Computed values

## ZrTiMoCu (F-43m)
BEEF-vdW results
electronic density of states near the Fermi level (within about 0.4 eV): 0.793 states/eV per atom

## hexagonal WNbS4 (P-6m2)
r2SCAN+rVV10 results
electronic density of states near the Fermi level (within about 0.4 eV): 0.366 states/eV per atom

## Ta2AlC MAX phase, Co_Ta center, 1 of 16 replaced
HSE06 hybrid DFT results
electronic density of states near the Fermi level (within about 0.4 eV): 0.309 states/eV per atom

## tetragonal Ba5Sr4 (I4/mmm), H_i^{0} center, 27-atom host supercell
DFT (PBEsol) results
electronic density of states near the Fermi level (within about 0.4 eV): 1.327 states/eV per atom

## tetragonal RhNi3Al4 (P4/mmm)
HSEsol results
electronic density of states near the Fermi level (within about 0.4 eV): 0.281 states/eV per atom

## Co3Ga3Ge (R-3m)
r2SCAN meta-GGA results
electronic density of states near the Fermi level (within about 0.4 eV): 0.398 states/eV per atom
near-EF spin polarization: 11.45 %
max. atomic spin moment ms: 0.592 μB

## orthorhombic LiEuPSe4 (Ama2)
MS-B86bl results
electronic density of states near the Fermi level (within about 0.4 eV): 1.228 states/eV per atom
near-EF spin polarization: 96.73 %
max. atomic spin moment ms: 6.603 μB

## tetragonal CaAu4P2 (P42/mnm)
HSE06 hybrid DFT results
electronic density of states near the Fermi level (within about 0.4 eV): 0.147 states/eV per atom

## rhombohedral Hf3Co8Cu (R3m), Co_Hf^{0} center (next to 12 Co, 3 Cu and 1 Hf), 36-atom host supercell
r2SCAN meta-GGA results
electronic density of states near the Fermi level (within about 0.4 eV): 0.853 states/eV per atom
near-EF spin polarization: -50.57 %
total magnetic moment per cell: 33.65 μB
max. atomic spin moment ms: 2.053 μB

## tetragonal ordered Mg0.8Zn0.2Rh (P4/mmm), Va_Zn^{0} center, 40-atom host supercell
DFT-LDA results
electronic density of states near the Fermi level (within about 0.4 eV): 0.940 states/eV per atom

## MgSc3Pt2 (Pmc21), neutral Mg-on-Pt antisite (next to 4 Mg and 5 Sc), 24-atom cell
optB88-vdW results
electronic density of states near the Fermi level (within about 0.4 eV): 0.818 states/eV per atom

## tetragonal Mg8LaAg4 (I4/mmm), Va_La^{0} center, 52-atom host supercell
HSE06 hybrid DFT results
electronic density of states near the Fermi level (within about 0.4 eV): 0.418 states/eV per atom

## triclinic Y3PtGa3 (P-1)
r2SCAN meta-GGA results
electronic density of states near the Fermi level (within about 0.4 eV): 0.584 states/eV per atom

## trigonal Sc3RuCoGa4 (P3), Al_Ga center (4-fold site), 1 of 12 replaced
HSE06 hybrid DFT results
electronic density of states near the Fermi level (within about 0.4 eV): 0.392 states/eV per atom

## InGa3Al2Sb6 (P2), Ge substituting for Ga (6-fold site), 1 in 12
DFT (PBEsol) results
electronic density of states near the Fermi level (within about 0.4 eV): 0.385 states/eV per atom

## cubic Ti3NbN (Pm-3m), Nb_i^{0} center, 35-atom host supercell
r2SCAN+D3(BJ)+SOC results
electronic density of states near the Fermi level (within about 0.4 eV): 0.722 states/eV per atom

## hexagonal ZrCoHg (P-62m)
r2SCAN meta-GGA results
remark: doubtful: the cell isn't fully relaxed
electronic density of states near the Fermi level (within about 0.4 eV): 0.898 states/eV per atom
near-EF spin polarization: -24.67 %
Γ-point frequency of the computational cell's topmost phonon branch: 292.8 cm^-1
max. atomic spin moment ms: 1.615 μB

## hexagonal NbW3S4Se4 (P-6m2), W_Se^{0} center (site 2 of 2), 36-atom host supercell
HSE06 hybrid DFT results
electronic density of states near the Fermi level (within about 0.4 eV): 0.158 states/eV per atom

## Ba2Cu4SnSb3 (P-4m2)
r2SCAN+D3(BJ)-ATM results
electronic density of states near the Fermi level (within about 0.4 eV): 0.319 states/eV per atom

## rhombohedral Pd3Se2 (R3), P_Se center, 1 of 14 replaced
r2SCAN meta-GGA results
electronic density of states near the Fermi level (within about 0.4 eV): 0.400 states/eV per atom

## trigonal Mo2C (P-31m), Re_Mo center, 1 of 18 replaced
r2SCAN meta-GGA results
electronic density of states near the Fermi level (within about 0.4 eV): 0.632 states/eV per atom

## tetragonal HfTiCu (P4/mmm), Zr_Hf center, 1 of 8 replaced
r2SCAN+D3(BJ)-ATM results
electronic density of states near the Fermi level (within about 0.4 eV): 0.648 states/eV per atom

## Sc4Ru3Rh (Fmmm)
SOGGA results
electronic density of states near the Fermi level (within about 0.4 eV): 0.758 states/eV per atom

## rhombohedral La3Ir7Rh2 (R-3m)
HSE06 hybrid DFT results
electronic density of states near the Fermi level (within about 0.4 eV): 0.623 states/eV per atom